InCdBiBr4Cl2 in #5; DFT (r2SCAN); hole mass (harmonic mean over directions) 0.761 m_e; highest zone-centre vibration of the computed cell 198.4 cm⁻¹; energy of mixing from InCdBiCl6 and InCdBiBr6 in the P312 structure 0.376 meV/atom
ordered Sn1.5Si1.5N4 in #166; HISS+SOC; transverse speed of sound in a polycrystal 5.105 km/s; elastic Debye temperature 775.6 K
HfRuAl2 in #216; DFT (LDA) (remark: without LO-TO splitting); top optical phonon 342 cm⁻¹
ordered SnSe0.5Te0.5 in #59; DFT-PBEsol; lowest optical phonon at the zone centre (negative if imaginary) -40.17 cm⁻¹
ordered Sc2Al0.5Ga0.5N in #187; DFT-PBEsol; volume 16 Å³ per atom
KSrPdAg in #38; DFT (r2SCAN); electron-phonon coupling constant λ 0.137; electrons' mean free path at 300 K 23.57 nm
GaAl2BN4 in I-4, at 2 GPa; DFT (r2SCAN) (remark: without LO-TO splitting); top optical phonon 818 cm⁻¹
LiAgB2Se4 in #82; revTPSS; calculated band gap 1.9 eV
HfZrAg in #107; DFT (LDA); energy of formation -0.1 eV per atom
CaPt2P4 in #139; DFT (r2SCAN); volume 19 Å³ per atom
KNaAsH in #156; DFT (r2SCAN); hole mass (harmonic mean over directions) 0.929 m_e
BeHgGe2P4 in I-4; GW (G0W0@PBE); calculated band gap 1.5 eV